Simulation summary

TM gives a (010)-oriented slab of VRh<sub>5</sub> (≈11 Å thick, Rh → Pd substitution at the outermost Rh sites) a work function Φ of 4.71 eV.

GGA-PBEsol gives the (001) facet of HfFeGe (P4/nmm) (12.4 Å slab) a γ<sub>surf</sub> of 1.25 J/m2.